DFT results

At the r2SCAN meta-GGA level, Hf₄Y₁₆N₂₁ [P-4, no. 81] (spin polarization neglected) shows an enthalpy of formation of -1.86 eV atom⁻¹.
According to r2SCANh, BiRhTe [P213] has an enthalpy of formation of -0.50 eV atom⁻¹.
At the r2SCAN+rVV10 level, Ag₂Pd₇ [P-31m, no. 162] shows an enthalpy of formation of -0.02 eV atom⁻¹.
At the r2SCAN+rVV10 level, WSn₃Ag₈Te₄S₈ [Cm, no. 8] shows an enthalpy of formation of -0.19 eV atom⁻¹.
According to r2SCAN meta-GGA, famatinite Cu3SbS4 [I-42m] has an enthalpy of formation of -0.31 eV atom⁻¹. As measured, Cu3SbS4 (I-42m) has a formation enthalpy of -200 kJ/mol (298 K, EMF).
At the r2SCAN meta-GGA level, Cu₈BaP₄ [I4/m, no. 87] shows an enthalpy of formation of -0.35 eV atom⁻¹.
At the r2SCAN+rVV10 level, hcp Sc (spin polarization neglected) shows an enthalpy of formation of 0.04 eV atom⁻¹.
According to r2SCAN meta-GGA, BaMnGaF7 [C2/c] has an enthalpy of formation of -3.34 eV atom⁻¹.
According to r2SCAN meta-GGA, ordered RuSn₀.₀₆₂₅Si₀.₉₃₇₅ [Fm-3m, no. 225] has an enthalpy of formation of -0.58 eV atom⁻¹.
According to r2SCAN meta-GGA, FeMg₆O₈ [Fm-3m, no. 225] has an enthalpy of formation of -2.66 eV atom⁻¹.
According to r2SCAN meta-GGA, Ag₂Se [Pnma, no. 62] has an enthalpy of formation of -0.12 eV atom⁻¹. Experimentally, Ag2Se (P212121) has a formation enthalpy of -9 kcal/mol (298 K).
According to r2SCAN meta-GGA, Sn₄Cu₄Dy₃ [Immm, no. 71] has an enthalpy of formation of -0.57 eV atom⁻¹.
According to r2SCAN meta-GGA, ordered Ta₀.₅Nb₀.₅O₂ [C2/m, no. 12] has an enthalpy of formation of -2.83 eV atom⁻¹.
At the r2SCAN+rVV10 level, ordered LiTe₀.₅S₁.₅ [P2₁/c, no. 14] shows an enthalpy of formation of -0.81 eV atom⁻¹.
According to HSE06 hybrid DFT, Cu2CdSiTe2S2 [C2] has an enthalpy of formation of -0.45 eV atom⁻¹.
According to r2SCAN meta-GGA, Ta3Ga2N [P4132] has an enthalpy of formation of -0.62 eV atom⁻¹.